{"formula": "non-crystalline 57.8SiO₂–10.8B₂O₃–21.7ZnO–9.6K₂O (mol%)", "xc": "r2SCAN+rVV10", "remark": "a learned potential made the glass; the cells have voids", "⟨Z*⟩ of B [e]": 2.05, "⟨Z*⟩ of K [e]": 1.19, "⟨Z*⟩ of O [e]": -1.60, "⟨Z*⟩ of Si [e]": 3.10, "⟨Z*⟩ of Zn [e]": 1.90}
{"formula": "amorphous Ge74Bi20Al6 oxide", "xc": "r2SCAN+rVV10", "remark": "a learned potential made the glass", "⟨Z*⟩ of Al [e]": 2.77, "⟨Z*⟩ of Bi [e]": 3.74, "⟨Z*⟩ of Ge [e]": 3.36, "⟨Z*⟩ of O [e]": -1.82}
{"formula": "amorphous Hf82Lu18 oxide", "xc": "r2SCAN+rVV10", "remark": "a learned potential made the glass", "⟨Z*⟩ of Hf [e]": 4.96, "⟨Z*⟩ of Lu [e]": 3.81, "⟨Z*⟩ of O [e]": -2.48}
{"formula": "non-crystalline 67.5ZrO₂–22.5Ta₂O₅–9.9Al₂O₃ (mol%)", "xc": "r2SCAN+rVV10", "remark": "a learned potential made the glass", "⟨Z*⟩ of Al [e]": 3.15, "⟨Z*⟩ of O [e]": -2.44, "⟨Z*⟩ of Ta [e]": 5.82, "⟨Z*⟩ of Zr [e]": 5.19}
{"formula": "amorphous Hf66Ta17Zr17 oxide", "xc": "r2SCAN+rVV10", "remark": "a learned potential made the glass", "⟨Z*⟩ of Hf [e]": 5.06, "⟨Z*⟩ of O [e]": -2.49, "⟨Z*⟩ of Ta [e]": 5.80, "⟨Z*⟩ of Zr [e]": 5.16}
{"formula": "non-crystalline 62.5SiO₂–13.1La₂O₃–11.9B₂O₃–12.5GeO₂ (mol%)", "xc": "r2SCAN+rVV10", "remark": "a learned potential made the glass", "⟨Z*⟩ of B [e]": 2.29, "⟨Z*⟩ of Ge [e]": 3.34, "⟨Z*⟩ of La [e]": 3.93, "⟨Z*⟩ of O [e]": -1.80, "⟨Z*⟩ of Si [e]": 3.31}
{"formula": "non-crystalline SiO₁.₄₇₉N₀.₃₄₇", "xc": "r2SCAN+rVV10", "remark": "a learned potential made the glass", "⟨Z*⟩ of N [e]": -1.97, "⟨Z*⟩ of O [e]": -1.70, "⟨Z*⟩ of Si [e]": 3.19}
{"formula": "non-crystalline Si₄₄N₃₂C₂₄ (mass density 2.489 g cm⁻³)", "xc": "r2SCAN+rVV10", "remark": "a learned potential made the glass", "⟨Z*⟩ of C [e]": -1.76, "⟨Z*⟩ of N [e]": -2.61, "⟨Z*⟩ of Si [e]": 2.86}
{"formula": "non-crystalline 44.4TiO₂–38.6ZrO₂–17Nb₂O₅ (mol%)", "xc": "r2SCAN+rVV10", "remark": "a learned potential made the glass", "⟨Z*⟩ of Nb [e]": 6.16, "⟨Z*⟩ of O [e]": -2.57, "⟨Z*⟩ of Ti [e]": 5.12, "⟨Z*⟩ of Zr [e]": 5.52}
{"formula": "amorphous Al69Zr16Ti10Hf5 oxide", "xc": "r2SCAN+rVV10", "remark": "a learned potential made the glass", "⟨Z*⟩ of Al [e]": 2.95, "⟨Z*⟩ of Hf [e]": 4.68, "⟨Z*⟩ of O [e]": -2.09, "⟨Z*⟩ of Ti [e]": 4.32, "⟨Z*⟩ of Zr [e]": 4.74}
{"formula": "amorphous Si83La10Al7 oxynitride with 62% N", "xc": "r2SCAN+rVV10", "remark": "a learned potential made the glass", "⟨Z*⟩ of Al [e]": 2.76, "⟨Z*⟩ of La [e]": 3.96, "⟨Z*⟩ of N [e]": -2.38, "⟨Z*⟩ of O [e]": -2.00, "⟨Z*⟩ of Si [e]": 3.23}
{"formula": "non-crystalline Sb₃₆Ge₁₄Te₅₀", "xc": "r2SCAN+rVV10", "remark": "a learned potential made the glass", "⟨Z*⟩ of Ge [e]": 2.04, "⟨Z*⟩ of Sb [e]": 2.50, "⟨Z*⟩ of Te [e]": -2.33}